DFT results

| Compound | Symmetry | Functional | Result |
|---|---|---|---|
| CsLi2Cu2Br6 | C2/m | r²SCAN+U+rVV10 | electrons per atom (filled shells, Cs 5p) 6.0; band centre from the Fermi level (filled shells, Cs 5p) -7.34 eV; electrons per atom (filled shells, Cu 3d) 9.7; band centre from the Fermi level (filled shells, Cu 3d) -2.67 eV; electrons per atom (filled shells, Br 4p) 5.6; band centre from the Fermi level (filled shells, Br 4p) -2.34 eV |
| Co2IrGa3 | P4/mmm | DFT (r2SCAN) | electrons per atom (filled shells, Co 3d) 8.0; band centre from the Fermi level (filled shells, Co 3d) -1.88 eV; electrons per atom (filled shells, Ir 5d) 8.1; band centre from the Fermi level (filled shells, Ir 5d) -3.39 eV; electrons per atom (filled shells, Ga 4s) 1.0; band centre from the Fermi level (filled shells, Ga 4s) -8.11 eV |
| C34H28CoN4O10 | P-1 | r²SCAN+rVV10 | electrons per atom (filled shells, N 2p) 3.1; band centre from the valence band top (filled shells, N 2p) -6.13 eV; electrons per atom (filled shells, H 1s) 0.6; band centre from the valence band top (filled shells, H 1s) -7.31 eV; electrons per atom (filled shells, Co 3d) 7.2; band centre from the valence band top (filled shells, Co 3d) -1.79 eV |
| RbBiCo2Cl8 | R-3 | r²SCAN+U+rVV10 | electrons per atom (filled shells, Rb 4p) 6.0; band centre from the valence band top (filled shells, Rb 4p) -9.06 eV; electrons per atom (filled shells, Bi 6s) 2.0; band centre from the valence band top (filled shells, Bi 6s) -9.40 eV; electrons per atom (filled shells, Bi 6p) 1.8; electrons per atom (filled shells, Co 3d) 7.2 |
| W2Cr3Mn | R-3m | DFT (r2SCAN) | electrons per atom (filled shells, W 5d) 4.9; band centre from the Fermi level (filled shells, W 5d) -2.75 eV; electrons per atom (filled shells, Cr 3d) 5.2; band centre from the Fermi level (filled shells, Cr 3d) -2.32 eV; electrons per atom (filled shells, Mn 3d) 5.7; band centre from the Fermi level (filled shells, Mn 3d) -2.68 eV |
| TiVSi2As2 | P4mm | DFT (r2SCAN) | electrons per atom (filled shells, Ti 3d) 3.1; band centre from the Fermi level (filled shells, Ti 3d) -1.96 eV; electrons per atom (filled shells, V 3d) 4.1; band centre from the Fermi level (filled shells, V 3d) -2.03 eV; electrons per atom (filled shells, Si 3p) 2.9; electrons per atom (filled shells, As 4s) 1.7 |
| Zr5Zn | Cmmm | DFT (r2SCAN) | electrons per atom (filled shells, Zr 4d) 3.2; band centre from the Fermi level (filled shells, Zr 4d) -1.35 eV; electrons per atom (filled shells, Zn 3d) 9.9; band centre from the Fermi level (filled shells, Zn 3d) -6.81 eV |
| LaLu3S6 | P2_1/m | DFT (r2SCAN) | electrons per atom (filled shells, S 3p) 4.7; band centre from the valence band top (filled shells, S 3p) -2.33 eV |
| CaAl3(BO3)4 | R32 | DFT (r2SCAN) | electrons per atom (filled shells, Al 3p) 0.7; band centre from the valence band top (filled shells, Al 3p) -4.58 eV; electrons per atom (filled shells, B 2p) 1.0; band centre from the valence band top (filled shells, B 2p) -4.63 eV; electrons per atom (filled shells, O 2p) 5.0; band centre from the valence band top (filled shells, O 2p) -2.93 eV |
| WMo2Mn5B2 | P4/mbm | DFT (r2SCAN) | electrons per atom (filled shells, B 2p) 2.7; band centre from the Fermi level (filled shells, B 2p) -3.96 eV |
| TiTaIrPt | I-4m2 | DFT (r2SCAN) | electrons per atom (filled shells, Pt 5d) 8.8; band centre from the Fermi level (filled shells, Pt 5d) -4.39 eV |
| Y4Sb3Te | Pmmm | r²SCAN+rVV10 | electrons per atom (filled shells, Y 4d) 2.0; band centre from the Fermi level (filled shells, Y 4d) -3.20 eV; electrons per atom (filled shells, Sb 5s) 1.5; band centre from the Fermi level (filled shells, Sb 5s) -9.72 eV; electrons per atom (filled shells, Sb 5p) 3.9; band centre from the Fermi level (filled shells, Sb 5p) -2.83 eV |
| Sc2PtGa2 | P4/mbm | DFT (r2SCAN) | electrons per atom (filled shells, Ga 4p) 2.6; band centre from the Fermi level (filled shells, Ga 4p) -2.64 eV |
| Ca2TaN3 | Cmc2_1 | DFT (r2SCAN) | electrons per atom (filled shells, Ta 5d) 2.9; band centre from the valence band top (filled shells, Ta 5d) -2.61 eV; electrons per atom (filled shells, N 2p) 4.5; band centre from the valence band top (filled shells, N 2p) -1.58 eV |
| Pa3Pd2Si4 | C2/m | DFT (r2SCAN) | electrons per atom (filled shells, Si 3p) 2.7; band centre from the Fermi level (filled shells, Si 3p) -3.42 eV |
| BaSrMg2F8 | I-4 | DFT (r2SCAN) | electrons per atom (filled shells, Ba 5p) 5.9; band centre from the valence band top (filled shells, Ba 5p) -7.80 eV; electrons per atom (filled shells, F 2p) 5.8; band centre from the valence band top (filled shells, F 2p) -0.93 eV |
| MgIn2Ga3 | C2/c | DFT (r2SCAN) | electrons per atom (filled shells, Ga 4p) 2.0; band centre from the Fermi level (filled shells, Ga 4p) -3.58 eV |
| Ba3Ga2 | P6_3/m | DFT (r2SCAN) | electrons per atom (filled shells, Ba 5p) 6.0; band centre from the Fermi level (filled shells, Ba 5p) -14.36 eV; electrons per atom (filled shells, Ga 4s) 1.5; band centre from the Fermi level (filled shells, Ga 4s) -5.65 eV; electrons per atom (filled shells, Ga 4p) 3.1; band centre from the Fermi level (filled shells, Ga 4p) -1.13 eV |
| TlZnPdF6 | Imma | DFT (r2SCAN) | electrons per atom (filled shells, Tl 6s) 1.9; band centre from the valence band top (filled shells, Tl 6s) -3.67 eV; electrons per atom (filled shells, Tl 6p) 0.3; band centre from the valence band top (filled shells, Tl 6p) -3.93 eV; electrons per atom (filled shells, Zn 3d) 9.9; band centre from the valence band top (filled shells, Zn 3d) -4.50 eV |
| BaIr2Zn2B | P4/mmm | DFT (r2SCAN) | electrons per atom (filled shells, Ba 5p) 6.0; band centre from the Fermi level (filled shells, Ba 5p) -13.55 eV; electrons per atom (filled shells, Ir 5d) 8.2; band centre from the Fermi level (filled shells, Ir 5d) -3.27 eV; electrons per atom (filled shells, Zn 3d) 10; band centre from the Fermi level (filled shells, Zn 3d) -7.34 eV |
| AcCuAsH | P3m1 | DFT (r2SCAN) | electrons per atom (filled shells, Ac 6d) 2.1; electrons per atom (filled shells, Ac 5f) 0.5; band centre from the valence band top (filled shells, Ac 5f) -3.09 eV; electrons per atom (filled shells, Cu 3d) 9.7; band centre from the valence band top (filled shells, Cu 3d) -2.83 eV; electrons per atom (filled shells, As 4s) 1.5 |
| Zr3TaC2N2 | R-3m | DFT (r2SCAN) | electrons per atom (filled shells, N 2p) 4.2; band centre from the Fermi level (filled shells, N 2p) -5.16 eV |
| Sc2ZnAs | Amm2 | DFT (r2SCAN) | electrons per atom (filled shells, As 4p) 4.2; band centre from the Fermi level (filled shells, As 4p) -3.68 eV |
| Rb2Li2PdO4 | C2/m | DFT (r2SCAN) | electrons per atom (filled shells, Rb 4p) 5.9; band centre from the valence band top (filled shells, Rb 4p) -10.50 eV; electrons per atom (filled shells, Pd 4d) 8.0; band centre from the valence band top (filled shells, Pd 4d) -3.48 eV; electrons per atom (filled shells, O 2p) 5.1; band centre from the valence band top (filled shells, O 2p) -1.99 eV |
| GeV4Te8 | F-43m | r²SCAN+rVV10 | electrons per atom (filled shells, Ge 4s) 1.6; band centre from the Fermi level (filled shells, Ge 4s) -9.10 eV; electrons per atom (filled shells, Ge 4p) 2.4; electrons per atom (filled shells, V 3d) 3.8; band centre from the Fermi level (filled shells, V 3d) -1.71 eV; electrons per atom (filled shells, Te 5s) 1.8 |
| NbCrSi | Pnma | DFT (r2SCAN) | electrons per atom (filled shells, Nb 4d) 4.4; band centre from the Fermi level (filled shells, Nb 4d) -2.61 eV; electrons per atom (filled shells, Cr 3d) 5.1; band centre from the Fermi level (filled shells, Cr 3d) -2.30 eV; electrons per atom (filled shells, Si 3p) 3.0; band centre from the Fermi level (filled shells, Si 3p) -3.71 eV |
| La5Ni2Au2 | Cmce | DFT (r2SCAN) | electrons per atom (filled shells, Au 5d) 9.5; band centre from the Fermi level (filled shells, Au 5d) -4.96 eV |
| C11H20Cl2GeN2 | Cc | r²SCAN+rVV10 | electrons per atom (filled shells, Ge 4p) 1.6; band centre from the valence band top (filled shells, Ge 4p) -2.17 eV; electrons per atom (filled shells, C 2p) 2.9; band centre from the valence band top (filled shells, C 2p) -4.83 eV; electrons per atom (filled shells, Cl 3p) 5.5; band centre from the valence band top (filled shells, Cl 3p) -2.11 eV |
| Cs2AgSnCl6 | I4/mmm | r²SCAN+rVV10 | electrons per atom (filled shells, Cs 5p) 6.0; band centre from the Fermi level (filled shells, Cs 5p) -8.33 eV; electrons per atom (filled shells, Ag 4d) 9.8; band centre from the Fermi level (filled shells, Ag 4d) -3.55 eV; electrons per atom (filled shells, Sn 5s) 1.6; band centre from the Fermi level (filled shells, Sn 5s) -6.33 eV |
| ScHfPdCu | F-43m | DFT (r2SCAN) | electrons per atom (filled shells, Cu 3d) 9.7; band centre from the Fermi level (filled shells, Cu 3d) -3.43 eV |
| Li4Co5SnO12 | C2/m | r²SCAN+U | electrons per atom (filled shells, Co 3d) 7.1; band centre from the valence band top (filled shells, Co 3d) -2.17 eV; electrons per atom (filled shells, Sn 5s) 0.6; band centre from the valence band top (filled shells, Sn 5s) -6.22 eV; electrons per atom (filled shells, Sn 5p) 0.8; band centre from the valence band top (filled shells, Sn 5p) -4.50 eV |
| SrIrPdGaSn | P4/nmm | DFT (r2SCAN) | electrons per atom (filled shells, Ga 4p) 2.3; band centre from the Fermi level (filled shells, Ga 4p) -2.65 eV; electrons per atom (filled shells, Sn 5s) 1.4; band centre from the Fermi level (filled shells, Sn 5s) -7.92 eV; electrons per atom (filled shells, Sn 5p) 2.7; band centre from the Fermi level (filled shells, Sn 5p) -3.56 eV |